Calculated properties

WS2, 2D form, +0.8% biaxial strain in its plane; GGA-PBE; strain energy per atom 1.870 meV per atom; average in-plane stress (tensile positive) 1.371 N/m
Bi2O2Te (space group #160); rev-vdW-DF2; calculated VBM–CBM gap 0.2 eV
HgZn5Te6 (space group #8), -3% biaxial strain in the (100) plane; GGA-PBEsol; volume 28 Å³/atom
WC2 (space group P6222); LAK (remark: doubtful: it includes the strain energy of another functional's geometry); formation enthalpy 1.4 eV atom⁻¹